First-principles data

| Compound | Space group | System | Method | Anisotropic Eliashberg Tc with the r2SCAN functional (incl. SOC correction, if any) [K] |
|---|---|---|---|---|
| Ti₅B₆ | Cmmm | - | anisotropic Eliashberg theory in r2SCAN | 0.0 |
| alpha-La₃Al₁₁ | - | - | anisotropic Eliashberg theory in r2SCAN | 0.0 |
| TiAg₂ | P4/nmm | - | anisotropic Eliashberg theory in r2SCAN | 0.1 |
| PrAg2Si2 | I4/mmm | - | anisotropic Eliashberg theory in r2SCAN | 0.0 |
| Dy₂Pd₂In | P4/mbm | - | anisotropic Eliashberg theory in r2SCAN | 0.2 |
| aluminium diboride (AlB₂) | P6/mmm | - | anisotropic Eliashberg theory in r2SCAN | 4.2 |
| BaPdGe₂ | Cmcm | - | anisotropic Eliashberg theory in r2SCAN | 4.2 |
| Sc₂MgGa₂ | P4/mbm | - | anisotropic Eliashberg theory in r2SCAN | 0.5 |
| Heusler ScPd₂In | - | - | anisotropic Eliashberg theory in r2SCAN | 0.5 |
| BaAg₄Ge₂ | Cmmm | - | anisotropic Eliashberg theory in r2SCAN | 1.3 |
| Zr₂Se | P6₃/mmc | - | anisotropic Eliashberg theory in r2SCAN | 0.0 |
| Sr₂ZnAl | Amm2 | spin-orbit: if heavy | anisotropic Eliashberg theory in r2SCAN | 0.0 |
| Ga₃S₄ | Fd3̄m | - | anisotropic Eliashberg theory in r2SCAN | 1.7 |
| Dy₄AsS₃ | Pm3̄m | - | anisotropic Eliashberg theory in r2SCAN | 1.2 |
| Sc₄ZrN₅ | I4/m | spin-orbit: if heavy | anisotropic Eliashberg theory in r2SCAN | 0.0 |
| Zr3GeN | Cmcm | - | anisotropic Eliashberg theory in r2SCAN | 0.2 |
| Sc₄Pd₃Cu | P4/mmm | - | anisotropic Eliashberg theory in r2SCAN | 1.0 |
| Mg₂RuSi₂ | C2/m | - | anisotropic Eliashberg theory in r2SCAN | 0.3 |
| Ru₅CuAl₆ | P3̄m1 | spin-orbit: if heavy | anisotropic Eliashberg theory in r2SCAN | 0.0 |
| Ag5Al6 | C2/m | spin-orbit: if heavy | anisotropic Eliashberg theory in r2SCAN | 0.3 |
| NbRh₇ | Fm3̄m | - | anisotropic Eliashberg theory in r2SCAN | 0.3 |
| In₂Ga | I4/mcm | - | anisotropic Eliashberg theory in r2SCAN | 6.0 |
| Ba₂CaRh | C2/m | spin-orbit: if heavy | anisotropic Eliashberg theory in r2SCAN | 0.0 |
| Sc₃GaN₂ | P6₃/mmc | - | anisotropic Eliashberg theory in r2SCAN | 8.6 |
| Sc₆MgRu₅ | Immm | - | anisotropic Eliashberg theory in r2SCAN | 0.0 |
| Sc₂Nb₃Ge₃ | Amm2 | - | anisotropic Eliashberg theory in r2SCAN | 0.2 |
| Ti₃ON | C2/m | spin-orbit: if heavy | anisotropic Eliashberg theory in r2SCAN | 4.8 |
| RbNa₃Ag₈ | P3m1 | spin-orbit: if heavy | anisotropic Eliashberg theory in r2SCAN | 0.0 |
| BaIn₂ | Imma | spin-orbit: if heavy | anisotropic Eliashberg theory in r2SCAN | 0.0 |
| Zr₂Zn₂In | Cmmm | - | anisotropic Eliashberg theory in r2SCAN | 0.1 |
| Sr₂Pd₄As₃ | I4̄m2 | - | anisotropic Eliashberg theory in r2SCAN | 0.3 |
| CaMg₄Ga₂ | P4₂/mnm | - | anisotropic Eliashberg theory in r2SCAN | 1.7 |